Calculated properties

[GGA-PBEsol] a single Co adatom on Mo(110) under 3% of biaxial tension (remark: the same calculation in r2SCAN+rVV10 missed its lab check on metal adatoms; functionals disagree on its spin): ΔE_ads from the free atom (negative = exothermic) = -5.259 eV
[r2SCAN+rVV10] a single Na adatom on Cu(100) (remark: this method missed its lab check on metal adatoms): ΔE_ads from the free atom (negative = exothermic) = -2.073 eV